Calculated properties

## tetragonal Hf3Si2 (P4/mbm, tetragonal), Ru(Hf) (4-fold site), 1 out of 24
PET-OMAD-S (machine-learned potential) results
substitutional energy: 0.50 eV

## Zn2In3AlO8 (R-3m), Pb substituting for In, 1 in 6
r2SCAN meta-GGA results
substitutional energy: 3.24 eV

## TiCr2 (Fd-3m), Sb substituting for Ti, 1 in 8
BLYP results
substitutional energy: 1.21 eV

## cubic Ba3Ta4O12 (Im-3m, cubic), Bi(Ta), 1 out of 8
OFR2 results
remark: doubtful: it includes the strain energy of another functional's geometry
substitutional energy: 5.35 eV